Compound & Space group & Case & measured & Method & Work function [eV] \\
\hline
BaPt2P & I41/amd & (101) surface, ending in half a plane of Pt over Ba & - & r²SCAN+rVV10 & 2.93 \\
Pt2CuAl & P4/mmm, no. 123 & (001) slab, top layer a half-occupied layer of Pt, then CuAl & - & r²SCAN & 5.06 \\
Sr3Fe2RuO9 & P-3m1, no. 164 & (01-12) slab, top layer a half-occupied layer of O, then SrFeO, 2 O and SrFeO & - & r²SCAN & 4.62 \\
ThAuSi & P-6m2 & (10-10) surface, ending in half a plane of Au over Th & - & r²SCAN & 4.09 \\
ordered Ba1.5Ca0.5Zn & P4mm, no. 99 & (101) slab, top layer BaCa, then Ba & - & r²SCAN & 2.66 \\
YNi5 & P6/mmm, no. 191 & (10-11) slab, top layer a half-occupied layer of Ni, then YNi2 & - & r²SCAN & 3.89 \\
14H-SiC & P3m1 & (10-10) surface, ending in SiC (out of Si5C5) over Si3C3 (out of Si5C5) and Si4C4 & SiC (phase not stated): work function = 4.4 eV & r²SCAN & 4.83 \\
ZrMnSi & Pnma, no. 62 & (101) slab, top layer ZrSi, then Zr & - & r²SCAN & 3.57 \\